With BLYP, we obtain for a neutral Te-site vacancy (next to 3 Cd and 1 Mg) in ordered Mg0.5Cd0.5Te (R3m) (28-atom cell, from the pure elements) (remark: doubtful: it includes the strain energy of another functional's geometry) a defect formation energy of 1.71 eV.

Calculations on a neutral O-site vacancy (3-fold site) in M'-yttrium tantalate (P2/c) (24-atom cell, from the pure elements) with MACE-MPA-0+D3(BJ) (machine-learned potential) yield a defect formation energy of 6.50 eV.

Calculations on a neutral Ca vacancy in Ca3Ag3AsP2 (P3) (27-atom cell, from the pure elements) with PBE (remark: doubtful: it includes the strain energy of another functional's geometry) yield a defect formation energy of 3.47 eV.

Calculations on a neutral O interstitial in Si3C (P-4m2) (32-atom cell, Si-rich) with BLYP (remark: doubtful: it includes the strain energy of another functional's geometry) yield a defect formation energy of -1.69 eV.